Calculated properties

* ZnCdAs4 (P2/m): r²SCAN+rVV10 (remark: doubtful: it includes the strain energy of another functional's geometry) energy relative to the composition-weighted average of CdAs2 and ZnAs2 in their P-3m1 forms 14.53 meV atom⁻¹
* Zn3CdAs8 (P-3m1): r²SCAN+rVV10 (remark: doubtful: it includes the strain energy of another functional's geometry) energy relative to the composition-weighted average of CdAs2 and ZnAs2 in their P-3m1 forms 10.69 meV atom⁻¹